crystal	case	functional	remark	result
interstitial H near the interface of HfO2 on Si(001)	0.7 Å into the amorphous HfO2 from interface 1, the upper (001) face of Si against HfO2, bonded to 1 O at charge +1, bonded to 1 Hf + 1 Si at charge -1	HSE06	one site in one model; one charge is only metastable; its depth differs with its charge; this method missed its lab check	+1/-1 CTL with respect to the VBM of Si 1.35 eV; separation of the Si conduction-band bottom from the +1/-1 charge-state transition level, E_CBM − ε -0.22 eV; +1/-1 CTL referenced to the VBM of amorphous HfO2 3.54 eV; CTL (+1/-1) depth below the a-HfO2 CBM 2.01 eV
GaP (110) surface, no adsorbates	etch step (*P)2(*PH)GaCl → the surface without it + GaCl(g) (GaCl leaving; once the site has reacted with 1 HCl), 1.25 nm² surface cell	RPBE//r²SCAN+rVV10	not checked against measurements	overall reaction energy to the desorbed products 1.91 eV; E_des(product) 0.54 eV
surface reaction CH3NC(CH3)NCH_ads → CH3CNCH_ads + CH3N_ads at the Co/Si-terminated (110) surface of CoSi2	-	r²SCAN+rVV10//rev-vdW-DF2	the same calculation in rev-vdW-DF2 missed its lab check	reaction barrier measured from the adsorbed reactant 0.81 eV
amorphous In-Zn mixed oxide with a molar In-to-Zn ratio of 1:2	Zn atom (bonded to 4 O; 2.94 Å from the defect) at interstitial H (charge +1; as a hydroxyl; nearest metals Zn at 2.3 Å, Zn at 2.5 Å, Zn at 2.5 Å, In at 2.6 Å and Zn at 2.7 Å)	r²SCAN	not checked against measurements; a learned potential made the glass; without the cell's charged background, about 0.2 eV higher per unit of positive charge; with the core hole its sign may differ	Zn 1s BE shift (initial state only) vs. mean Zn BE of the defect-free film -0.45 eV; initial-state chemical shift of the Zn 1s XPS binding energy from the same atom's defect-free value 0.14 eV